Calculated properties

amorphous InGaZnO4 with a low mass density of 5.53 g cm⁻³, Ga atom (bonded to 4 O; 3.14 Å from the defect) at interstitial H (charge -1; as H on metal; nearest metals Ga at 1.6 Å, Zn at 1.7 Å, Ga at 3.1 Å, Ga at 3.1 Å and Ga at 3.1 Å) by HSE06 on r2SCAN geometries (remark: such values missed their lab check; a learned potential made the glass; usually not the lowest form at this charge; the sign means little, as η is near 1) -> quadrupole coupling C_Q of ⁷¹Ga -16.4 MHz
amorphous SiO2 with 4.1 OH per nm², etch step (*O)3SiF + CHF3(g) → (*O)2SiF2 + *OCHF2 (CHF3 breaking the Si-O back bond), at the Si that starts bonded to F at 1.58, O at 1.60, O at 1.61 and O at 1.63 Å, whose 1.63 Å bond breaks, 1.45 nm² cell by HSE06-D3(BJ)//r2SCAN+rVV10 with a ωB97M-V cluster correction (remark: not checked against measurements; one patch of a glass that a learned potential made; one site of one small amorphous model; the reference surface relaxed to a lower form; the surface is metastable, as it has a lower form) -> adsorption energy before reaction (negative if bound) -0.31 eV, reaction energy (from the separated reactants to the product) -1.35 eV